DFT results

Crystal & System & Theory & Remark & Result \\
\hline
luzonite-type Ga$_{0.75}$Al$_{0.25}$As & N interstitial defect (N$_{\mathrm{i}}$), an ordered alloy & r2SCAN with HSE06 band edges & a lower state may be missing; a charge may not be stable & trap level E$_t$ − E$_v$ (+1/0) 0.07 eV; donor ionization energy (+1/0) 1.60 eV \\
initial complex of Ta(CH$_3$)$_2$Cl$_3$ with Al(CH$_3$)$_3$ on the gas-phase ligand-exchange pathway to Ta(CH$_3$)$_3$Cl$_2$ + Al(CH$_3$)$_2$Cl & singlet & ωB97X-D3(BJ) & - & d(Ta–Cl) for the bond broken by the reaction 2.38 Å; Ta–Cl Mayer BO (bond cleaved in the reaction) 0.90; d(Al–C) for the bond broken by the reaction 1.97 Å; Al–C Mayer BO (bond cleaved in the reaction) 1.04; d(Ta–C) for the bond formed by the reaction 4.27 Å; Mayer bond index of the Ta-C bond that the reaction creates 0.00 \\
Mn-doped Σ9 (221)[1$\bar{1}$0] symmetric tilt grain boundary in fcc Rh & substituting for Rh, 1.15 solute atoms per nm² & r2SCAN + Landauer transport & this method missed its lab check on pure metals' clean boundaries; what a magnetic solute adds depends strongly on the functional; may not be converged & ΔRA relative to the clean boundary 0.042 fΩ m²; AR 0.446 fΩ m²; mean probability of electron backscattering at the interface 50.1 %; Landauer conductance divided by cross-sectional area 1.124 ×10¹⁵ S/m² \\
amorphous silicon nitride with excess silicon and 13 at.% incorporated H (SiN:H, simulated as Si$_{52}$N$_{56}$H$_{16}$) & reaction Si-Si + HCl → Si-Cl + H-Si of one molecule with one Si-Si bond, at one 2.28 Å bond picked as typical, with the attacked Si bonded to 2 N and 2 Si, and the leaving Si to 2 N and 2 Si at angles of 86°, 102° and 119° to the bond & r2SCAN+rVV10 & the glass is a bond-switching model; other bonds change too; the highest of 2 saddles; the attacked bond doesn't fully break & ΔE$_{ZPE}$ at the TS (vs. free gas + empty glass) -0.01 eV \\
a 4-layer stack of GaSe in AbbA BccB AbbA BaaB stacking & sites lettered from the bottom, anions in capitals & optB86b-vdW & not checked against measurements; sensitive to the choice of valence shells & interlayer binding energy per van der Waals gap 18.68 meV/Å² \\
gas-phase reaction Mo(CO)5 + SiH(OSiH3)3 → MoH(Si(OSiH3)3)(CO)5 & second reactant: a molecular model of a hydride; surface modeled: silica & PW6B95-D3(BJ)//ωB97X-D3(BJ) & not checked against measurements; the saddle lies below the product; a lower saddle may exist; part of the path wasn't followed, so the barrier may be higher & Δ‡H at 298 K referenced to the separated reactants (singlet reaction path) -79.1 kJ mol⁻¹ \\
hydroxylated monoclinic HfO$_2$($\bar{1}$11) slab carrying 2.3 terminal OH groups, 2.3 bridging OH groups and 2.3 H$_2$O molecules per square nanometer of surface & O atom (bonded to C, and to Hf of the surface) of intact adsorbed Mo(CO)6, coverage 0.76 per nm² & HSE06 ΔSCF on r2SCAN+rVV10 geometries & not checked against measurements & core-level O 1s binding-energy shift relative to O bonded to C in gaseous hexacarbonylmolybdenum -0.50 eV \\
the aqueous cleavage of the Ge-O bond of GeH(SiH3)2-OH (a cluster model of SiGe) by HF with H3O⁺ & 3 further explicit waters, etchant at 1 mol/L, its parts already together, associative path & ωB97M-V/C-PCM//B3LYP-D4 & this method missed its lab check & free energy of TS1 (Ge–F formation with H transfer) relative to the isolated reactants at 25 °C 10.2 kJ mol⁻¹; ΔG(separated reactants → intermediate adduct) at 25 °C 2.5 kJ mol⁻¹; relative Gibbs energy of the post-reaction complex (25 °C, separated reactants as zero) 4.0 kJ mol⁻¹ \\
hydroxylated (0001) surface of α-Al$_2$O$_3$ with a bridging OH density of 15.3 nm⁻² & N atom (in a molecule with no bond to the surface; bonded to 2 C and W; one of 2 alike) of intact adsorbed W(NtBu)2(NMe2)2, coverage 0.73 per nm² & r2SCAN ΔSCF on r2SCAN+rVV10 geometries & not checked against measurements & N 1s chemical shift referenced to N bonded to 2 C and W in gaseous bis(tert-butylimido)bis(dimethylamido)tungsten -0.69 eV; initial-state part of the N 1s shift (relative to N bonded to 2 C and W in gaseous W(NtBu)2(NMe2)2) 0.02 eV; final-state (screening) part of the N 1s shift (relative to N bonded to 2 C and W in gaseous W(NtBu)2(NMe2)2) -0.71 eV \\
amorphous In-Ga-O with In:Ga = 2:1 & O atom (bonded to 1 In and 2 Ga; 3.50 Å from the defect) at interstitial H (charge +1; as a hydroxyl; nearest metals Ga at 2.4 Å, In at 2.6 Å, Ga at 2.7 Å, In at 2.7 Å and Ga at 2.8 Å) & r2SCAN & not checked against measurements; a learned potential made the glass; without the cell's charged background, about 0.2 eV higher per unit of positive charge; with the core hole its sign may differ & initial-state ΔBE(O 1s) vs. the O mean in the defect-free film 0.02 eV; initial-state O 1s core-level binding energy shift relative to the same atom in the defect-free structure 0.08 eV \\
rutile-phase TiO$_2$ containing 4 Mg and 8 Sb in place of Ti atoms per 12 formula units & lowest arrangement found, stress-free, space group P42/mnm, the ideal rutile cell's axes a ≤ b, single domain at 0 K and fixed strain & r2SCAN+rVV10 with PBEsol's Born charges and ε∞ & this method missed its lab check; undoped rutile TiO2 comes out much too soft & average total (electronic + ionic) dielectric constant 10.3; total (electronic + ionic) dielectric constant along a 10.9; total (electronic + ionic) dielectric constant along b 10.9; total (ionic + electronic) dielectric constant in the c direction 9.04 \\
Mo(110)-(2×1)-O with O in threefold hollows at half-monolayer coverage & band of the N-N stretch of NH2 bonded to Mo and N (mixed with the wag of NH2 bonded to Mo and N; one mode per cell) at the reacting site after the step N2H4 → NHNH2* + H* (N2H4 dissociates at a bond to H), 1.1 nm² cell & PBEsol & not checked against measurements; the product may have lower forms & infrared intensity per cell for polarization perpendicular to the surface 21 km/mol \\
elementary step Si$_2$Cl$_6$* → 2 SiCl$_3$* on a C54-TiSi$_2$(111) slab with Si termination and 3.7 CH$_3$CH(CH$_3$)O/nm² precoverage & 1.36 nm² cell & optB88-vdW//rev-vdW-DF2 & the same calculation in rev-vdW-DF2 missed its lab check on clean surfaces' barriers; the barrier may be too high, as the path starts above the reactants' lowest state; the surface itself rearranges; the layer rearranges into a higher form than its reference, and a lower one may exist; only an estimate, as no saddle converged; the clean surface's value is doubtful & TS energy shift, covered minus clean surface, gas-referenced 0.79 eV \\
antipolar Pbca phase of Hf$_{0.25}$Zr$_{0.75}$O$_2$ with Sc substituted on 6.25% of the cation sites and 1.56% of the O sites vacant for charge compensation & stress-free, one quasi-random Zr23Hf7Sc2O63 cell & HSE06 on r2SCAN+rVV10 geometries & not checked against measurements & ΔE$_{HOMO}$ relative to the polar Pca2_1 phase, aligned at the anions -0.11 eV; conduction band minimum relative to that of the polar Pca21 phase (aligned at the anions) -0.03 eV \\
zinc substituted for silicon at the coincidence interface between silicon-terminated CoSi$_2$(111) and beta-Si$_3$N$_4$(0001) & most stable site, one solute atom per 0.49 nm², matched at 4:1 surface cells, rotated by 0°, Si3N4 strained by -1.2% and -1.2% & r2SCAN & an idealized interface, with no sites tried inside the Si3N4 & closest Zn-Co separation at the solute atom 2.35 Å; closest Zn-Si separation at the solute atom 2.39 Å; Bader charge of the zinc solute 0.31 e; atomic volume of the Zn solute (Voronoi) 13.8 Å^3 \\
amorphous In-Zn-O with In:Zn = 1:5 & O atom (bonded to 4 Zn at 1.92 to 2.03 Å) (the higher in coupling of 2 such), defect-free, quenched sample 3 & r2SCAN & such values missed their lab check; a learned potential made the glass; the sign means little, as η is near 1 & ¹⁷O C_Q -1.63 MHz; EFG tensor asymmetry 0.93 \\